DFT results

crystal; symmetry; case; theory; remark; result
YAgTeS; Cmm2; -; WC; doubtful: it includes the strain energy of another functional's geometry; mixing enthalpy with respect to P-421m YAgS2 and P-421m YAgTe2 27.23 meV atom⁻¹
monoclinic LaNbO4; -; substitutional antimony on the niobium site, 1 in 4; LDA; doubtful: it includes the strain energy of another functional's geometry; substitutional energy 5.09 eV
TaMn4Rh; F-43m, no. 216; substitutional chromium on the manganese site, 1 in 16; HSE06; doubtful: the average over energy may be far from the value at the Fermi level itself, and can even change the other way; DOS near EF (about ±0.4 eV) 0.602 states/eV per atom
CsICl6; R-3m, no. 166; (11-20) surface plane, 20.0 Å film; HSEsol; -; calculated direct band gap 3.084 eV
MgIrP; P2_1/c, no. 14; (010) surface plane, 5.2 Å film; PBEsol; -; DOS near EF (about ±0.2 eV) 0.526 states/eV per atom
SrZnF5; C2/c; La substituting for Sr, 1 in 4; PBEsol; -; substitutional energy -4.86 eV
Nb5VCoRh; Pmm2, no. 25; -; PET-OMat-S (machine-learned potential); -; formation energy per atom -0.13 eV/atom
FeRh2Al8; -; (001)-oriented film, about 11 Å thick (on the ordered crystal's own axes), with In for the outermost Al; HSE06; -; calculated electronic band gap 0.00 eV
CuZn2AlS4; I-42m, no. 121; substitutional titanium on the aluminum site, 1 in 5; HSE06; -; "calculated maximum gap around the Fermi energy 2.378 eV; calculated energy separation between the highest filled and lowest empty states 2.378 eV; total spin magnetic moment of the cell 1 μB; max. atomic spin moment ms 0.840 μB"
Ga2NAs; R3m, no. 160; -; r²SCAN; -; "a-axis length 3.594 Å; unit cell dimension c 17.99 Å; ρ 5.652 g/cm3; average nearest-neighbor distance ⟨dNN⟩ 2.095 Å; shortest interatomic contact 1.951 Å"
ScTaRuIr; F-43m; neutral Ta vacancy, 32-atom cell; HSE06; -; DOS near EF (about ±0.4 eV) 0.470 states/eV per atom
Sb2SeTe2; -; neutral antisite tellurium on the selenium sublattice in a sheet, 20-atom cell; r²SCAN; doubtful; ionization energy 5.28 eV
lithium niobate-type MgTiO3; -; (11-20) surface plane, 10.1 Å film; r²SCAN; -; ionization energy 7.29 eV
Ti3Nb3Ge4; Amm2, no. 38; -; r²SCAN+rVV10; -; DOS near EF (about ±0.4 eV) 0.410 states/eV per atom
Ni3Ag3Al2; Pmm2; -; N12; -; DOS near EF (about ±0.4 eV) 0.554 states/eV per atom
Ti5ZnGa2; I4/mmm, no. 139; -; MACE-MPA-0 (machine-learned potential); -; formation energy per atom -0.30 eV/atom